Relaxed structures from a DFT study of randomly placed interstitial O atoms in Mo3Al (Pm-3n); 3.1 per 100 lattice sites

They can include metastable forms, forms that only their symmetry keeps from distorting, and reference structures, such as a clean host or a free molecule. Many lattices were held, and may come from another functional. Learned potentials proposed many of the starting structures, and made any amorphous part.

A periodic cell (48 Al, 144 Mo and 6 O atoms), relaxed in PBEsol with the lattice free:
198
Lattice="-0.0139 -9.9002 -9.8808 -0.0295 -9.913 9.8936 -14.799 -0.0326 0.0118" pbc="T T T"
Al -9.606 -9.87 -9.726
Al -12.358 -12.409 -7.372
Al -2.521 -12.387 -7.353
Mo -13.561 -9.91 -7.368
Mo -6.179 -9.924 -7.387
Mo -3.733 -9.926 -7.352
Mo -1.257 -9.912 -7.376
Al -2.481 -7.422 -7.379
Mo -11.122 -9.917 -7.333
Mo -8.632 -9.923 -7.347
Mo -9.889 -12.41 -6.185
Mo -4.969 -12.418 -6.153
Mo -14.808 -7.455 -6.153
Mo -9.871 -7.434 -6.164
Mo -4.947 -7.447 -6.164
Mo -0.026 -12.374 -6.108
Mo -7.425 -11.218 -4.95
Al -9.907 -9.925 -4.953
Mo -7.417 -8.648 -4.954
Mo -7.412 -6.193 -4.952
Al -14.818 -14.884 -4.916
Mo -7.427 -13.66 -4.936
Mo -12.363 -13.646 -4.932
Mo -2.497 -13.63 -4.926
Mo -12.369 -11.166 -4.924
Mo -2.491 -11.168 -4.908
Al -4.952 -9.938 -4.933
Al -0.023 -9.902 -4.928
Mo -12.364 -8.687 -4.928
Mo -2.492 -8.699 -4.945
Mo -12.343 -6.208 -4.932
Mo -2.482 -6.222 -4.934
Al -4.947 -4.968 -4.935
Mo -9.894 -12.43 -3.745
Mo -4.958 -12.42 -3.685
Mo -0.034 -12.385 -3.681
Mo -9.954 -7.409 -3.715
Mo -4.924 -7.432 -3.704
Mo -0.034 -7.444 -3.708
O -7.442 -8.756 -2.959
Mo -13.589 -14.877 -2.454
Mo -11.122 -14.881 -2.468
Mo -8.651 -14.901 -2.468
Mo -6.186 -14.876 -2.456
Mo -3.725 -14.86 -2.462
Mo -1.253 -14.805 -2.488
Al -12.384 -12.417 -2.475
Al -7.426 -12.437 -2.46
Al -2.5 -12.401 -2.453
Mo -8.814 -10.098 -2.519
Mo -6.064 -10.079 -2.458
Mo -3.69 -9.968 -2.461
Mo -13.614 -9.94 -2.453
Mo -11.191 -9.922 -2.518
Mo -1.245 -9.943 -2.465
Al -2.529 -7.551 -2.463
Al -12.397 -7.435 -2.461
Mo -1.343 -5.211 -2.543
Mo -13.545 -4.965 -2.482
Mo -11.134 -4.959 -2.469
Mo -3.739 -5.02 -2.462
Mo -8.668 -4.881 -2.463
Mo -6.182 -4.903 -2.475
O -1.012 -3.278 -2.426
Al -7.436 -7.144 -2.331
Mo -14.75 -17.312 -1.257
Mo -9.909 -12.553 -1.346
Mo -5.012 -17.361 -1.207
Mo -9.855 -17.281 -1.233
Mo -4.955 -12.437 -1.208
Mo -0.025 -12.38 -1.225
Mo -4.957 -7.464 -1.221
Mo -0.054 -7.461 -1.247
Mo -9.934 -7.358 -1.249
Mo -9.844 -2.521 -1.228
Mo -4.937 -2.514 -1.21
Mo -14.607 -2.209 -1.243
O -1.929 -17.393 -1.146
O -0.715 -3.556 -0.116
Mo -7.362 -18.576 0.003
Mo -12.471 -18.447 0.012
Mo -12.369 -16.067 0.029
Mo -7.422 -16.116 0.022
Al -14.82 -14.865 0.03
Al -9.884 -14.881 0.024
Al -4.961 -14.888 0.022
Mo -12.38 -13.658 0.018
Mo -7.417 -13.651 0.019
Mo -2.496 -13.593 0.032
O -10.425 -11.229 0.043
Mo -7.361 -11.181 0.014
Mo -2.5 -11.153 0.007
Mo -12.412 -11.133 0.01
Al -4.939 -9.941 0.013
Al -0.058 -9.911 0.002
Al -9.76 -9.629 -0.033
Mo -12.397 -8.685 0.005
Mo -2.503 -8.699 0.017
Mo -12.331 -6.235 0.014
Mo -2.536 -6.239 0.007
Al -14.73 -5.17 0.032
Al -5.038 -5.012 0.012
Al -9.878 -4.94 0.02
Mo -12.315 -3.77 0.028
Mo -7.425 -3.722 0.01
Mo -7.356 -1.258 0.009
Mo -2.46 -1.261 0.048
Al -4.912 -0.047 0.012
Al -14.826 -19.768 0.066
Mo -2.495 -15.98 0.136
Mo -7.367 -8.698 0.078
Mo -7.445 -6.2 0.063
Mo -2.666 -3.831 0.099
Mo -12.452 -1.372 0.082
Mo -2.537 -18.723 0.188
Mo -0.028 -12.375 1.228
Mo -0.041 -7.461 1.243
Mo -4.957 -17.363 1.257
Mo -14.829 -17.342 1.329
Mo -9.889 -17.319 1.265
Mo -4.964 -12.406 1.258
Mo -4.965 -7.462 1.251
Mo -9.898 -7.391 1.258
Mo -9.863 -2.497 1.256
Mo -4.951 -2.511 1.266
Mo -9.881 -12.551 1.401
Mo -0.027 -2.384 1.377
Al -7.426 -17.362 2.471
Al -12.359 -17.35 2.499
Mo -13.596 -14.874 2.499
Mo -11.123 -14.882 2.502
Mo -8.649 -14.902 2.505
Mo -6.193 -14.878 2.487
Mo -3.743 -14.857 2.51
Mo -1.27 -14.849 2.494
Al -12.372 -12.408 2.503
Al -7.415 -12.4 2.491
Al -2.499 -12.381 2.472
Mo -13.584 -9.927 2.464
Mo -11.123 -9.9 2.516
Mo -8.646 -9.915 2.487
Mo -6.187 -9.925 2.487
Mo -3.728 -9.924 2.477
Mo -1.257 -9.915 2.47
Al -2.498 -7.451 2.455
Al -12.359 -7.444 2.469
Al -7.423 -7.447 2.499
Mo -13.597 -4.986 2.492
Mo -11.121 -4.973 2.485
Mo -8.657 -4.969 2.491
Mo -6.196 -4.976 2.501
Mo -3.744 -4.977 2.481
Mo -1.268 -4.989 2.532
Al -7.407 -2.5 2.474
Mo -14.823 -12.391 3.677
Mo -4.954 -12.399 3.721
Mo -14.814 -7.452 3.705
Mo -4.954 -7.455 3.71
Mo -9.883 -7.436 3.708
Mo -9.875 -12.417 3.772
Al -14.826 -14.895 4.938
Mo -2.531 -13.642 4.896
Mo -2.481 -11.164 4.942
Mo -12.327 -11.136 4.934
Al -14.797 -9.903 4.919
Al -9.849 -9.914 4.917
Al -4.945 -9.931 4.944
Mo -12.327 -8.677 4.917
Mo -7.406 -8.691 4.949
Mo -2.481 -8.692 4.889
Mo -12.338 -6.204 4.935
Mo -7.419 -6.22 4.945
Mo -2.472 -6.19 4.885
Al -9.883 -4.984 4.949
Al -9.903 -14.871 4.963
Mo -12.358 -13.633 4.953
Mo -7.432 -13.636 4.961
Mo -7.409 -11.166 4.954
Al -4.947 -4.991 4.957
Mo -14.714 -12.319 6.069
Mo -9.886 -12.385 6.202
Mo -4.973 -12.41 6.187
Mo -4.989 -7.457 6.177
Mo -14.781 -7.435 6.156
Mo -9.861 -7.446 6.165
Al -2.604 -7.411 7.145
Mo -11.053 -9.885 7.323
Al -12.325 -12.389 7.401
Al -7.422 -12.364 7.43
Al -2.619 -12.325 7.417
Mo -13.582 -9.851 7.368
Mo -8.626 -9.906 7.4
Mo -6.174 -9.925 7.415
Mo -3.728 -9.911 7.408
Mo -1.233 -9.913 7.37
Al -12.306 -7.416 7.384
Al -7.413 -7.448 7.417
O -11.186 -9.965 9.305

A periodic cell (48 Al, 144 Mo and 6 O atoms), relaxed in PBEsol with the lattice free:
198
Lattice="4.9421 -9.905 4.9378 14.8263 4.9548 0.0042 0.0026 4.9594 14.8243" pbc="T T T"
Al 14.818 4.949 0.016
Mo 9.872 2.461 1.251
Mo 14.819 2.482 1.25
Al 2.46 -2.465 2.461
Al 7.379 -2.47 2.466
Mo 1.249 0.003 2.471
Mo 3.706 0.002 2.48
Mo 6.176 0.009 2.477
Mo 8.629 0 2.473
Mo 13.578 0.025 2.473
Mo 16.055 0.018 2.478
Mo 11.099 0.058 2.453
Al 7.417 2.468 2.473
Al 12.353 2.476 2.504
Mo 13.612 4.894 2.484
Mo 4.939 -2.463 3.712
Mo 9.811 -2.469 3.667
Mo 14.883 -2.468 3.723
Mo 4.959 2.472 3.682
Mo 9.869 2.462 3.717
Mo 14.833 2.477 3.71
O 11.791 -2.495 3.787
Mo 7.398 -8.662 4.947
Mo 7.423 -6.192 4.949
Al 9.866 -4.966 4.938
Al 14.823 -4.965 4.947
Al 4.973 -4.944 4.932
Mo 2.482 -3.669 4.908
Mo 7.427 -3.707 4.943
Mo 17.29 -3.726 4.921
Mo 17.284 -1.262 4.923
Mo 2.484 -1.227 4.927
Mo 7.418 -1.238 4.936
Al 4.951 -0.001 4.929
Al 14.81 0.012 4.928
Mo 2.491 1.241 4.929
Mo 7.405 1.236 4.931
Mo 7.407 3.701 4.945
Mo 12.349 3.686 4.934
Al 9.86 4.942 4.934
Al 14.849 4.948 4.923
Mo 12.351 -6.249 4.956
Al 9.853 0.009 4.951
Mo 12.349 1.277 4.97
Mo 12.362 -3.858 5.093
Mo 12.341 -1.106 5.084
Mo 4.948 2.461 6.115
Mo 5.017 -7.454 6.198
Mo 9.89 -7.425 6.175
Mo 4.966 -2.47 6.163
Mo 9.863 -2.477 6.227
Mo 14.747 -2.499 6.178
Mo 9.874 2.469 6.181
Mo 14.832 2.483 6.181
O 17.342 -1.16 6.916
O 12.341 6.104 6.942
Al 7.442 -7.434 7.415
Mo 8.674 -4.957 7.404
Mo 11.131 -4.968 7.41
Mo 13.59 -4.97 7.438
Mo 16.037 -5.023 7.428
Mo 6.254 -4.936 7.413
Mo 3.882 -4.785 7.396
Al 2.48 -2.47 7.393
Al 7.419 -2.473 7.402
Mo 1.301 -0.019 7.405
Mo 3.736 -0.035 7.386
Mo 6.196 0.003 7.392
Mo 8.644 -0.009 7.415
Mo 11.094 0.015 7.423
Mo 15.931 0.134 7.398
Al 2.507 2.463 7.407
Al 7.439 2.466 7.394
Al 12.354 2.469 7.432
Mo 10.959 4.794 7.414
Mo 13.748 4.816 7.416
Mo 8.587 4.945 7.419
Al 17.271 -2.785 7.493
Al 12.329 -2.471 7.451
Mo 13.552 0.028 7.45
Mo 4.971 2.342 8.494
Mo 4.973 -7.434 8.642
Mo 4.974 -2.444 8.626
Mo 14.87 7.455 8.634
Mo 9.874 -2.474 8.653
Mo 14.795 -2.485 8.654
Mo 9.867 2.453 8.662
Mo 14.838 2.486 8.667
Mo 7.431 -6.196 9.869
Al 9.885 -4.951 9.858
Al 4.969 -4.948 9.867
Mo 7.435 -3.722 9.865
Mo 12.342 -3.728 9.888
Mo 17.301 -3.682 9.894
Mo 7.439 -1.252 9.873
Mo 2.5 -1.24 9.858
Mo 12.349 -1.24 9.889
Mo 17.305 -1.21 9.905
Al 4.969 -0.007 9.86
Al 9.895 -0.009 9.888
Al 14.83 -0.001 9.88
Mo 2.5 1.237 9.884
Mo 7.437 1.188 9.876
Mo 12.354 1.232 9.893
Mo 17.321 1.241 9.864
Mo 2.418 3.7 9.877
O 5.446 3.663 9.88
Mo 7.438 3.737 9.883
Mo 12.364 3.725 9.883
Al 9.894 4.965 9.884
Al 14.859 4.98 9.88
Mo 12.364 6.178 9.887
Mo 5.021 -7.418 11.098
Mo 4.967 -2.48 11.056
Mo 9.885 -2.471 11.115
Mo 14.763 -2.457 11.114
Mo 9.865 2.455 11.102
Mo 14.847 2.465 11.094
Mo 14.855 7.452 11.13
Mo 4.961 2.338 11.258
Al 12.351 7.698 12.242
Mo 6.212 -4.975 12.327
Mo 8.655 -4.94 12.321
Mo 11.102 -4.927 12.289
Al 7.427 -2.476 12.342
Al 12.34 -2.451 12.35
Mo 3.724 0.002 12.3
Mo 6.19 0.002 12.341
Mo 8.65 0.003 12.345
Mo 11.114 0.022 12.349
Mo 13.596 0.015 12.342
Mo 16.047 0.063 12.33
Mo 18.574 0.064 12.325
Al 12.359 2.47 12.325
Al 17.289 2.491 12.322
Mo 10.98 4.818 12.341
Mo 13.726 4.826 12.322
Mo 8.592 4.946 12.345
Mo 16.113 4.951 12.349
Al 2.488 2.489 12.352
Al 7.431 2.472 12.369
Mo 3.698 4.981 12.383
Mo 6.157 4.988 12.418
Al 17.316 -2.176 12.454
O 12.354 6.111 12.937
Mo 4.959 -2.622 13.439
Mo 9.888 -2.398 13.566
Mo 14.804 -2.449 13.583
Mo 4.932 2.533 13.63
Mo 9.877 2.485 13.578
Mo 14.839 2.489 13.576
Mo 9.819 7.45 13.602
Mo 14.886 7.459 13.603
Al 4.929 -4.964 14.821
Al 9.748 -4.635 14.827
Mo 7.361 -3.699 14.822
Mo 12.373 -3.699 14.812
O 4.405 -1.31 14.804
Mo 7.477 -1.235 14.829
Mo 12.349 -1.237 14.813
Mo 17.294 -1.22 14.816
Al 9.898 0.04 14.814
Al 14.822 0.015 14.815
Mo 12.358 1.229 14.769
Mo 17.282 1.219 14.82
Mo 2.447 1.26 14.83
Mo 7.446 1.252 14.828
Mo 2.461 3.729 14.836
Mo 7.398 3.719 14.827
Mo 12.335 3.694 14.775
Mo 17.247 3.771 14.816
Al 9.85 4.953 14.838
Al 14.808 4.962 14.844
Mo 7.4 6.176 14.818
Al 5.068 0.285 14.856
Al 4.92 4.993 14.852
Mo 12.346 6.245 14.908
Mo 12.352 8.682 14.859
Mo 14.807 -2.457 16.06
Mo 9.882 -2.39 16.081
Mo 4.932 2.548 16.102
Mo 9.854 2.487 16.055
Mo 14.876 2.486 16.052
Mo 4.946 -2.603 16.199
Al 12.493 2.502 17.027
Mo 6.195 -4.956 17.315
Al 7.416 -2.457 17.305
Al 12.344 -2.468 17.278
Mo 6.187 0.016 17.321
Mo 8.643 0.023 17.294
Mo 11.109 -0.033 17.271
Mo 13.587 -0.005 17.283
Mo 16.038 0.059 17.301
Mo 18.552 0.054 17.311
Al 17.297 2.507 17.294
Mo 3.697 0.038 17.367
Mo 9.883 -2.464 18.535
Mo 4.95 -2.481 18.587

A periodic cell (48 Al, 144 Mo and 6 O atoms), relaxed in PBEsol with the lattice free:
198
Lattice="0.0274 -9.8629 -9.8788 -0.0174 -9.8726 9.8886 -14.8492 -4.9264 0.0358" pbc="T T T"
Mo -9.869 -12.324 -8.622
Mo -4.94 -12.251 -8.611
Al -2.423 -12.334 -7.5
Mo -3.695 -9.835 -7.47
Mo -1.178 -9.832 -7.488
Mo -13.55 -14.783 -7.417
Mo -11.12 -14.79 -7.385
Mo -8.692 -14.781 -7.372
Al -12.341 -12.315 -7.423
Al -7.415 -12.321 -7.367
Mo -6.178 -9.866 -7.412
Mo -14.767 -17.258 -6.19
Mo -14.813 -12.302 -6.168
Mo -9.887 -12.328 -6.158
Mo -4.916 -12.329 -6.212
Mo -2.288 -10.899 -5.338
Al -14.747 -14.756 -4.983
Mo -12.323 -13.511 -4.985
Al -5.043 -9.749 -5.01
Mo -2.409 -8.524 -5.006
Mo -2.444 -6.119 -4.958
Mo -12.324 -18.524 -4.92
Mo -12.341 -16.093 -4.92
Mo -7.411 -16.034 -4.893
Al -9.865 -14.805 -4.921
Al -4.932 -14.768 -4.887
Mo -7.424 -13.554 -4.873
Mo -2.413 -13.563 -4.899
Mo -12.338 -11.084 -4.94
Mo -7.42 -11.083 -4.906
Al -9.876 -9.858 -4.921
Mo -7.44 -8.611 -4.905
O -3.907 -10.84 -4.121
Mo -9.875 -17.277 -3.667
Mo -4.943 -17.253 -3.653
Mo -9.849 -12.306 -3.683
Mo -9.878 -7.382 -3.677
Mo -4.958 -7.374 -3.702
Mo -0.037 -7.368 -3.719
Mo -14.733 -17.322 -3.645
Mo -5.111 -12.396 -3.621
O -1.822 -11.847 -3.643
O -12.439 -13.65 -3.003
Mo -1.306 -9.943 -2.504
Mo -13.609 -9.806 -2.453
Al -2.482 -7.41 -2.5
Mo -6.202 -4.923 -2.519
Mo -3.69 -4.925 -2.541
Mo -1.226 -4.927 -2.496
Mo -13.58 -19.732 -2.437
Mo -11.104 -19.742 -2.437
Mo -8.65 -19.741 -2.433
Al -12.317 -17.29 -2.427
Al -7.417 -17.28 -2.434
Al -2.456 -17.277 -2.43
Mo -13.778 -14.975 -2.409
Mo -11.009 -14.915 -2.45
Mo -1.206 -14.856 -2.431
Mo -8.625 -14.824 -2.421
Mo -6.191 -14.827 -2.427
Mo -3.718 -14.845 -2.444
Al -7.476 -12.329 -2.409
Mo -11.119 -9.803 -2.45
Mo -8.682 -9.841 -2.438
Mo -6.26 -9.831 -2.393
Al -12.35 -7.364 -2.448
Al -7.424 -7.371 -2.448
Al -12.357 -12.066 -2.301
Mo -3.843 -9.809 -2.338
Al -2.63 -12.493 -2.215
Mo -14.817 -22.203 -1.199
Mo -14.798 -17.335 -1.158
Mo -9.869 -17.292 -1.19
Mo -4.953 -17.263 -1.197
Mo -9.898 -12.325 -1.196
Mo -5.041 -12.349 -1.18
Mo -14.825 -7.384 -1.213
Mo -9.892 -7.381 -1.204
Mo -4.956 -7.406 -1.22
Mo -0.022 -7.408 -1.239
Al -4.936 -4.796 -0.279
Mo -2.479 -8.655 -0.068
Mo -2.413 -6.165 -0.079
Mo -12.355 -23.432 0.017
Mo -12.34 -20.973 0.024
Mo -7.428 -20.966 0.033
Al -14.81 -19.776 0.038
Al -9.882 -19.742 0.034
Al -4.954 -19.708 0.019
Mo -12.34 -18.52 0.032
Mo -7.419 -18.504 0.033
Mo -2.458 -18.488 0.006
Mo -2.464 -16.053 0.013
Mo -12.351 -16.041 0.034
Mo -7.426 -16.042 0.037
Al -9.898 -14.806 0.031
Al -4.955 -14.812 0.024
Mo -7.448 -13.582 0.039
Mo -2.447 -13.64 0.031
Mo -7.468 -11.101 0.047
Mo -2.501 -11.11 0.006
Al -14.822 -9.858 0.023
Al -9.916 -9.853 0.029
Al -0.018 -9.89 0.015
Mo -12.371 -8.623 0.021
Mo -7.456 -8.63 0.025
Mo -12.368 -6.153 0.021
Mo -7.493 -6.162 0.006
Al -9.915 -4.917 0.016
Mo -7.445 -3.689 0.015
Mo -2.433 -3.698 -0.025
Mo -2.466 -1.203 -0.024
Mo -12.372 -13.593 0.092
Mo -12.366 -11.09 0.077
Al -4.997 -9.881 0.063
Mo -14.772 -17.331 1.249
Mo -14.809 -7.38 1.247
Mo -4.991 -7.414 1.242
Mo -14.823 -22.197 1.263
Mo -9.868 -17.274 1.268
Mo -4.951 -17.26 1.255
Mo -5.044 -12.362 1.259
Mo -14.81 -12.333 1.269
Mo -9.907 -12.334 1.268
Mo -9.908 -7.392 1.262
O -4.955 -5.419 1.339
Al -2.662 -12.459 2.273
Al -2.409 -7.139 2.318
Mo -13.578 -19.736 2.5
Mo -11.108 -19.74 2.5
Mo -8.654 -19.729 2.5
Al -12.294 -17.277 2.486
Al -7.41 -17.273 2.503
Al -2.461 -17.268 2.456
Mo -13.549 -14.827 2.504
Mo -11.099 -14.806 2.502
Mo -8.658 -14.811 2.5
Mo -6.198 -14.809 2.491
Mo -3.723 -14.836 2.486
Mo -1.21 -14.842 2.451
Al -12.351 -12.344 2.516
Al -7.47 -12.343 2.505
Mo -1.089 -10.068 2.513
Mo -3.914 -9.962 2.508
Mo -13.572 -9.872 2.505
Mo -11.137 -9.869 2.505
Mo -8.709 -9.867 2.504
Mo -6.277 -9.873 2.509
Al -12.355 -7.397 2.486
Al -7.471 -7.41 2.502
Mo -1.15 -4.871 2.497
Mo -6.35 -4.931 2.65
Mo -3.575 -4.876 2.649
O -2.471 -8.718 3.024
O -1.759 -11.866 3.645
Mo -14.681 -17.308 3.698
Mo -9.874 -17.265 3.739
Mo -4.941 -17.237 3.712
Mo -9.905 -12.34 3.738
Mo -5.024 -12.326 3.728
Mo -9.909 -7.403 3.735
Mo -14.777 -12.313 3.753
Mo -5.024 -7.386 3.794
Al -4.946 -14.778 4.932
Mo -2.45 -13.554 4.948
Al -14.822 -19.728 4.968
Mo -12.339 -18.504 4.98
Mo -12.346 -16.045 4.966
Mo -7.43 -16.025 4.963
Al -14.789 -14.779 5.04
Al -9.893 -14.801 4.97
Mo -12.35 -13.574 4.977
Mo -7.44 -13.567 4.969
Mo -12.37 -11.119 4.972
Mo -7.458 -11.104 4.971
Al -14.83 -9.864 4.986
Al -9.908 -9.879 4.979
Al -5.021 -9.853 5.005
Mo -7.461 -8.641 4.976
Mo -2.495 -8.583 5.017
Mo -2.472 -6.125 4.985
Mo -2.579 -10.982 5.241
Mo -14.837 -17.265 6.246
Mo -14.846 -12.322 6.224
Mo -9.906 -12.341 6.211
Mo -4.967 -12.319 6.212
Mo -11.137 -14.79 7.435
Mo -8.677 -14.792 7.436
Al -12.377 -12.332 7.436
Al -7.44 -12.331 7.436
Mo -1.254 -9.861 7.44
Mo -13.603 -14.796 7.456
Al -2.483 -12.354 7.456
Mo -6.223 -9.86 7.45
Mo -3.762 -9.839 7.487
Mo -9.911 -12.335 8.674
Mo -4.972 -12.282 8.655
Al -14.848 -14.796 9.894
